hydroxylated α-Al2O3(0001), with 15.3 bridging OH per nm², band of the C-C stretch of CH bonded to two C (mixed with the bend of CH bonded to two C; the highest in wavenumber of 3 such; 2 modes per cell) at the reacting site after the step O-H* + SiPh(OMe)3 → O-SiPh(OMe)2* + MeOH, 1.4 nm² cell; r2SCAN+rVV10 (remark: such values missed their lab check in r2SCAN+rVV10; the product may have lower forms); harmonic wavenumber (intensity-weighted mean) 1620 cm-1; harmonic wavenumber with D in place of H 1581 cm-1
β-phase Si3N4 (0001) surface with areal densities of 6.0 OH/nm² and 6.0 NH/nm², band of the bend of NH bonded to two Si (mixed with the torsion of OH bonded to Si; the lower in wavenumber of 2 such; 2 modes per cell) at the reacting site before the step O-H* + HfCl4 → O-HfCl3* + HCl, 1.5 nm² supercell; PBEsol (remark: such values missed their lab check in r2SCAN+rVV10); harmonic wavenumber (intensity-weighted mean) 854 cm-1